First-principles data

At the DFT (LDA) level, Ag3TiF7 (R3m) shows a theoretical band gap of 1.26 eV. At the DFT (LDA) level, tetragonal Cs2KRbCa4Sb4 (I4mm) shows a theoretical band gap of 1.43 eV. At the DD-PBE0 level, rhombohedral MgHfN2 (R-3m) (ε_[0001] = -1%, uniaxial) shows a theoretical band gap of 2.09 eV. At the SCAN0 level, monoclinic Li2MgHfSe4 (P2/m) shows a theoretical band gap of 2.43 eV. According to DFT-HSE06, rhombohedral Sr3VBiO8 (R3m) has a theoretical band gap of 3.46 eV. According to HSEsol, monoclinic BaMnSO (P21/m) (in the BaCoSO lattice) has a theoretical band gap of 2.95 eV. According to DFT-HSE06, monoclinic CuBi2CrO6 (C2/m) (remark: doubtful) has a theoretical band gap of 1.09 eV. According to DD-RSH-CAM, triclinic ordered Ga2Te1.5Se1.5 (P1) has a theoretical band gap of 2.26 eV. At the DFT-PBEsol level, MgZnTe2 (P-4m2) (-2.4% uniaxial strain along [001]) shows a theoretical band gap of 1.48 eV. At the DFT-HSE06 level, tetragonal BaCu2O2 (I41/amd) (applied [001]–[100] shear of +6.75%) shows a theoretical band gap of 2.53 eV. According to DFT-PBEsol, Be4Te3O (P-43m) has a theoretical band gap of 0.00 eV. According to DFT (LDA), tetragonal AlBN2 (P-4m2) has a theoretical band gap of 2.97 eV. At the PBEsol+DMFT level, cubic FeRhCoSi (F-43m) (ε_[001] = -2%, uniaxial) shows a theoretical band gap of 0.00 eV. At the r²SCAN+rVV10 level, orthorhombic TiV2Co6Sn3 (Immm) (16 GPa) shows a theoretical band gap of 0.00 eV. According to GW (G0W0 from HSE06), rhombohedral K2SrGeCl6 (R3) has a theoretical band gap of 6.40 eV. At the DFT-HSE06 level, tetragonal MgIn2Se4 (I-42m) shows a theoretical band gap of 1.98 eV. Experimentally, Mg2Si (antifluorite, Fm-3m) at ambient pressure has a band gap of 0.77 eV (0 K). At the HSE12s level, cubic Mg2Si (Fm-3m) (3 GPa) shows a theoretical band gap of 0.43 eV. At the DFT-HSE06 level, rhombohedral SrAl2P2 (R-3m) shows a theoretical band gap of 0.64 eV. At the HISS level, tetragonal ordered InP0.8Sb0.2 (I-4m2) shows a theoretical band gap of 1.03 eV. According to DFT-r2SCAN, Na2AsPS4 (P1) (+2% uniaxial strain along [001]) has a theoretical band gap of 1.79 eV. According to DFT-HSE06, tetragonal MnFeAgAl3 (I4/mmm) has a theoretical band gap of 0.00 eV. At the DFT-HSE06 level, Mg2CdHgZn2Te6 (P2) (-1.2% biaxial strain in the (001) plane) shows a theoretical band gap of 1.14 eV. At the MS1 level, orthorhombic BaSrPdAg (Amm2) (+2% (001) biaxial strain, out-of-plane dimension fixed) shows a theoretical band gap of 0.00 eV. At the HSEsol level, rhombohedral ordered MgSe0.5Te0.5 (R-3m) (biaxially strained by -1.6% in the (0001) plane) shows a theoretical band gap of 0.98 eV.